DFT results

| Compound | Symmetry | measured | Theory | Lattice constant a [Å] | Lattice constant c [Å] | Density [g/cm³] | Mean distance to the nearest neighbour [Å] | Shortest distance from Ca to its first shell of neighbours [Å] | Longest distance from Ca to its first shell of neighbours [Å] |
|---|---|---|---|---|---|---|---|---|---|
| hexagonal CaIn$_2$ | P6$_3$/mmc, no. 194 | a = 4.9, c = 7.75 Å (CaIn2 type) | r2SCAN | 4.904 | 7.811 | 5.506 | 3.035 | 3.235 | 3.906 |